Computed values

GaN, Co interstitial (Coᵢ), charge +2, spin 3/2, about C3v symmetry, nucleus: N with 4 Ga at 2.00 to 2.09 Å and 1 Co at 2.04 Å, 2.04 Å from the atom with the most spin, mean of 3 alike; DD-PBE0 on HSE06 geometries; ¹⁴N isotropic hyperfine coupling constant 6.48 MHz; dipolar hyperfine coupling T of ¹⁴N (A∥ = A_iso + 2T) 0.98 MHz; net unpaired spin inside the atomic Voronoi polyhedron 0.086 electrons
beta-Si3N4 in P63/m, As on N's site, charge -3, spin 1/2, on the N site with 3 Si at a mean 1.74 Å, about C1 symmetry, nucleus: N with 3 Si at 1.70 to 1.82 Å, 4.11 Å from the atom with the most spin; PBEsol on HSE06 geometries (remark: this charge is never the stable one); ¹⁴N isotropic hyperfine coupling constant 15.1 MHz; dipolar hyperfine coupling T of ¹⁴N (A∥ = A_iso + 2T) 1.99 MHz; ¹⁴N NQCC -2.06 MHz; net unpaired spin inside the atomic Voronoi polyhedron 0.048 electrons